Computed values

Q: What does scalar-relativistic r²SCAN give for an isolated pair of neutral F and Cd atoms (lowest electronic state found, relative to the separate atoms) (remark: not checked against measurements)?
A: The interaction energy at a separation of 1.8 Å is -2.385 eV.

Q: What does BEEF-vdW on rescaled rev-vdW-DF2 geometries give for Cl_ad on the (110) face of Mo (1.8 Cl atoms/nm², most stable site) (remark: the same calculation in rev-vdW-DF2 missed its lab check on pure metals)?
A: The adsorption energy (Cl taken from gaseous HCl minus ½ H2, negative if exothermic) is -1.93 eV.